Computed values

Compound; Space group; Functional; Result
MoTi; Pm-3m, cubic; DFT (r2SCAN); "volumetric mass density 7.621 g/cm3; avg. NN distance rNN 2.730 Å; a 3.153 Å; mean distance between the titanium site and the 8 closest atoms 2.730 Å"
RhCu2; C2/m, monoclinic; DFT-PBEsol; "volumetric mass density 10.43 g/cm3; avg. NN distance rNN 2.556 Å; a 8.110 Å; unit cell dimension b 3.679 Å; c-axis length 5.147 Å; lattice angle β of the conventional cell 107.6 deg"
BaCaO2; Pmma, orthorhombic; DFT (r2SCAN); "volumetric mass density 4.939 g/cm3; avg. NN distance rNN 2.602 Å; average bond length from Ba to its 6 closest atoms 2.604 Å; average bond length from Ca to its 6 closest atoms 2.604 Å"
IrRu3; Pm-3m, cubic; DFT (r2SCAN); "volumetric mass density 15.02 g/cm3; avg. NN distance rNN 2.686 Å; a 3.798 Å; mean distance between the ruthenium site and the 12 closest atoms 2.686 Å"
MgAuZn; Imma, orthorhombic; DFT (r2SCAN); "volumetric mass density 9.220 g/cm3; avg. NN distance rNN 2.739 Å; a 5.099 Å; unit cell dimension b 5.490 Å; c-axis length 7.377 Å; mean distance between the gold site and the 12 closest atoms 2.861 Å"
MgCu2Sn; Fm-3m, cubic; DFT (r2SCAN); "volumetric mass density 7.063 g/cm3; avg. NN distance rNN 2.742 Å; a 6.333 Å; mean distance between the tin site and the 8 closest atoms 2.742 Å"
IrPb; Cmcm, orthorhombic; DFT-PBEsol; "volumetric mass density 16.02 g/cm3; avg. NN distance rNN 2.766 Å; a 4.138 Å; unit cell dimension b 7.142 Å; c-axis length 5.605 Å; mean distance between the lead site and the 8 closest atoms 2.993 Å"
Cd2Zn2SeTe3; Pmm2; DFT (r2SCAN); "volumetric mass density 5.623 g/cm3; avg. NN distance rNN 2.620 Å; a 4.402 Å; unit cell dimension b 8.759 Å; c-axis length 6.260 Å; mean distance between the zinc site and the 4 closest atoms 2.623 Å"
Ta5NbC3; Cm, monoclinic; DFT (r2SCAN); "volumetric mass density 13.79 g/cm3; avg. NN distance rNN 2.179 Å; a 5.407 Å; unit cell dimension b 9.369 Å; c-axis length 4.915 Å; lattice angle β of the conventional cell 90.18 deg"
Mg2ZnCd3Se6; P1, triclinic; DFT-PBEsol; "volumetric mass density 4.843 g/cm3; avg. NN distance rNN 2.530 Å; a 6.877 Å; unit cell dimension b 7.296 Å; c-axis length 7.297 Å; average bond length from Zn to its 4 closest atoms 2.453 Å"
Sr3ZnO4; Cmmm, orthorhombic; DFT (r2SCAN); "volumetric mass density 5.211 g/cm3; avg. NN distance rNN 2.372 Å; a 6.962 Å; unit cell dimension b 10.47 Å; c-axis length 3.429 Å; mean distance between the strontium site and the 6 closest atoms 2.532 Å"
AgNi4Zn5; P4/mmm, tetragonal; DFT (r2SCAN); "volumetric mass density 8.991 g/cm3; avg. NN distance rNN 2.505 Å; a 2.723 Å; c-axis length 16.67 Å; mean distance between the silver site and the 8 closest atoms 2.774 Å"